Ge₅Si₃ (R3m), uniaxially strained by +0.75% along [0001]; Tersoff (force field); E_strain: 0.590 meV atom⁻¹; uniaxial tensile stress (negative in compression): 1.183 GPa
CdInGaO₄ (Imma), biaxially strained by -2.25% in the (100) plane, cell otherwise fixed; SevenNet-0 (machine-learned potential); E_strain: 15.00 meV atom⁻¹; average in-plane stress (σxx + σyy)/2 (tensile > 0): -8.583 GPa
Fe4Co5Pt (Cmmm), +1% uniaxial strain along [001], other dimensions held; PET-OMat-S (machine-learned potential); E_strain: 1.171 meV atom⁻¹; uniaxial tensile stress (negative in compression): 3.074 GPa
TaWMoN3 (R3), +1.5% biaxial strain in the (0001) plane, other dimensions held; PET-MAD-S 1.6 (machine-learned potential); E_strain: 9.240 meV atom⁻¹; average in-plane stress (σxx + σyy)/2 (tensile > 0): 9.300 GPa
W₂MoO₉ (Cmmm), (100) plane strained biaxially by +1.5%; DFT-PBEsol; E_strain: 9.444 meV atom⁻¹; average in-plane stress (σxx + σyy)/2 (tensile > 0): 6.907 GPa
MnCoNi₆ (P4/mmm), (001) plane strained biaxially by +4.5%; MACE-MPA-0 (machine-learned potential); E_strain: 30.44 meV atom⁻¹; average in-plane stress (σxx + σyy)/2 (tensile > 0): 8.242 GPa
Ga₃AsSb₂ (Imm2), uniaxially strained by -0.8% along [100]; PET-OMAD-S (machine-learned potential); E_strain: 0.394 meV atom⁻¹; uniaxial tensile stress (negative in compression): -0.610 GPa
CaMgZn₄As₄ (P2/m), (001) plane strained biaxially by -3.6%; LDA+U; E_strain: 24.14 meV atom⁻¹; average in-plane stress (σxx + σyy)/2 (tensile > 0): -5.832 GPa
MgZnTe₂ (R3m), uniaxially strained by -1.5% along [11-20]; MACE-MPA-0 (machine-learned potential); E_strain: 1.049 meV atom⁻¹; uniaxial tensile stress (negative in compression): -0.701 GPa
SiO₂ (P2₁3), uniaxially strained by +1.2% along [110]; BKS (force field); E_strain: 0.429 meV atom⁻¹; uniaxial tensile stress (negative in compression): 0.860 GPa
gamma-Zn₃P₂O₈, uniaxially strained by -1% along [010]; PET-OMAD-S (machine-learned potential); E_strain: 0.194 meV atom⁻¹; uniaxial tensile stress (negative in compression): -0.514 GPa
GaAl₇N₈ (Pmm2), uniaxially strained by +1% along [001]; DFT-PBEsol; E_strain: 0.566 meV atom⁻¹; uniaxial tensile stress (negative in compression): 1.788 GPa
cubic perovskite CsCaF₃, biaxially strained by +2% in the (001) plane, cell otherwise fixed; DFT-PBEsol; E_strain: 5.324 meV atom⁻¹; average in-plane stress (σxx + σyy)/2 (tensile > 0): 2.369 GPa
TiO2 (P6222), +4.5% shear strain between [1-100] and [11-20]; GFN1-xTB (tight binding); E_strain: 2.061 meV atom⁻¹; shear stress: 0.862 GPa
HfZrSnS6 (P3m1), -2% biaxial strain in the (0001) plane; PBE+D3(BJ); E_strain: 9.801 meV atom⁻¹; average in-plane stress (σxx + σyy)/2 (tensile > 0): -3.518 GPa
HfZrO4 (Pc), -1% biaxial strain in the (010) plane; PET-OMat-S (machine-learned potential); E_strain: 3.036 meV atom⁻¹; average in-plane stress (σxx + σyy)/2 (tensile > 0): -4.225 GPa